GeO2 on Ge(001), Ge atom (bonded to 1 F at 1.73 Å, 1 O at 1.74 Å and 2 Ge at 2.43 to 2.47 Å; bonded to the added F; 0.9 Å into the Ge from the interface) at a Ge dangling bond (backed by two Ge and one O) with added F (charge 0; 0.1 Å into the Ge from the interface) in a stack / PBEsol ΔSCF on HSE06 geometries (remark: atoms' shifts narrowly missed their lab check; one small model of the interface) / EB(Ge 2p, with defect) − EB(Ge 2p, same atom without defect) 0.47 eV / Ge 2p ΔBE, initial-state part (with defect minus without, same atom) 0.30 eV / Ge 2p ΔBE, final-state part (with defect minus without, same atom) 0.17 eV
a single Ru adatom on Si(100)-(2×1), with one OH and one H on each dimer, and every OH on the same side of the row, including any reaction with the surface / HSE06+D3(BJ)//r2SCAN+rVV10 (remark: the same calculation in r2SCAN+rVV10 missed its lab check; may include a change of the surface itself; an atom lies within the surface; it reacts with the surface, and a lower structure may well be missing) / adatom adsorption energy vs. free atom, sign chosen so that positive means bound 5.04 eV